Computed values

transition-state theory on r2SCAN+rVV10 gives the reaction O-H* + InMe3 → O-InMe2* + CH4 (InMe3 = trimethylindium) at a full inhibitor layer of butanethiol (bound by BuSH + OH* → C4H9S* + H2O; 3.3 per nm²) on amorphous HfO$_{2}$ film surface with an areal OH density of 6.7/nm² (lateral cell area 1.19 nm², under 10 Pa of gas) (remark: not checked against measurements; one patch of a glass that a learned potential made; with estimated vibrations) a 250 °C desorption rate constant of the gaseous product, as log10(k/s⁻¹) of 12.6 and a log10 of the reaction probability at 250 °C of -3.0.

transition-state theory on r2SCAN+rVV10 predicts that the reaction AlHMe2 → C2H6Al* + H* (by C-H scission, on the surface's metal atoms; AlHMe2 = hydridodimethylaluminium) at a full inhibitor layer of aniline (bound by aniline → C6H6N* + ½ H2; 4.5 per nm²), less one molecule per cell, on TiN(100) (clean surface) (lateral cell area 1.78 nm², under 10 Pa of gas) (remark: not checked against measurements; assumes that the H is carried off; with estimated vibrations) has a log₁₀ of the net reaction rate per surface site (s⁻¹) at 150 °C, side reactions ignored of -14.7, a log₁₀ of the net reaction rate per surface site (s⁻¹) at 250 °C, side reactions ignored of -9.4 and a log₁₀ of the net reaction rate per surface site (s⁻¹) at 350 °C, side reactions ignored of -5.9.